r2SCAN+D4 predicts that the (0001) surface of lanthanum dibromide (space group P-3m1, no. 164) has a surface energy of 0.1 J/m2.
DFT-r2SCAN gives the (10-1) surface of Li2Hf6Os5Cu2Sb6 (space group C2, no. 5) a surface energy of 1.6 J/m2.
DFT-r2SCAN predicts that the (11-1) surface of Ag8Mg16Ga7SnPS31 (space group Cm, no. 8) has a surface energy of 0.6 J/m2.
DFT-r2SCAN gives the (10-12) surface of Sc4Cu7Be (space group P-3m1, no. 164) a surface energy of 1.6 J/m2.